Computed values

We ran r²SCAN on an O atom (bonded to 2 In and 2 Ga; 3.33 Å from the defect) at an O vacancy holding one H (charge +1; as H on metal; the missing O was bonded to 2 In and 1 Zn; nearest metals Zn at 1.9 Å, In at 2.1 Å, In at 2.3 Å, Ga at 3.2 Å and Ga at 3.3 Å) in amorphous phase of InGaZnO$_{4}$ (270 K/ps quench) (remark: such values missed their lab check; a learned potential made the glass) and found that its ¹⁷O NMR quadrupolar coupling parameter C_Q is 3.36 MHz and its EFG asymmetry parameter η is 0.52.